compound, symmetry, system, method, remark, adsorption height of Cl relative to the highest film atom [Å], minimum distance between adsorbed Cl and its nearest Rh neighbor [Å]
Rh, Fm-3m, "substrate-free layer, 1.14 nm thick, parallel to the (100) plane, slab of 6 atomic layers, ordered Cl adlayer (6.9 atoms/nm²) on the top surface", r²SCAN, "magnetic here, unlike the bulk, perhaps spuriously", 1.68, 2.54